Q: What does optB86b-vdW give for SnCdLi2S3Se in Cm?
A: The calculated direct band gap is 1.617 eV.

Task: estimate the HSE06 result for SrCuGe in P63/mmc (+1.6% biaxial strain in the (11-20) plane) (remark: without LO-TO splitting).
Answer: highest phonon wavenumber at q = 0 (without LO–TO splitting) 216 cm^-1

Q: What does HISS give for ZnAuNiY in R3m?
A: The V/N is 18.4 Å^3/atom.

Q: What does revTPSS give for ScLa in P4/nmm?
A: The V/N is 29.4 Å^3/atom.

Q: What does r2SCAN give for AlGa4InP6 in P3m1?
A: The direction-averaged hole mass mh (harmonic mean) is 0.330 mₑ.

Q: What does OFR2 give for Hf3NbNi2 in Fmm2?
A: The V/N is 16.7 Å^3/atom.

Q: What does PBEsol give for Al2Ga3Sc in P-3m1?
A: The formation energy per atom is -0.29 eV atom⁻¹.

Task: estimate the r2SCAN-L result for CaMgS2 in R-3m.
Answer: formation energy per atom -1.97 eV atom⁻¹

Task: estimate the optB88-vdW result for barium metaniobate in C2/m (remark: doubtful).
Answer: direction-averaged hole mass mh (harmonic mean) 1.377 mₑ

Task: estimate the r2SCAN result for MnAu in P4/mmm.
Answer: V/N 16.5 Å^3/atom

Task: estimate the vdW-DF3-opt1 result for Sr2InO3F in P4/nmm (on the lattice of Ba2InO3F).
Answer: calculated band gap Eg 1.63 eV

Task: estimate the mBEEF result for ordered Ge0.5Si0.5O2 in I-4.
Answer: V/N 15.4 Å^3/atom